With PET-OMat-S (machine-learned potential), we obtain for InWO₃ (space group Pm3̄m, #221) (uniaxial strain ε = +0.75% along [001]) a total energy per atom referenced to zero strain of 0.568 meV per atom and a uniaxial stress (tension positive) of 1.768 GPa.

With PET-OMAD-S (machine-learned potential), we obtain for Sc₂AgTiN₄ (space group P6̄m2, #187) ((0001)-plane biaxial strain: -1.5%) a total energy per atom referenced to zero strain of 5.602 meV per atom and an average in-plane stress (σxx + σyy)/2 (tensile > 0) of -5.000 GPa.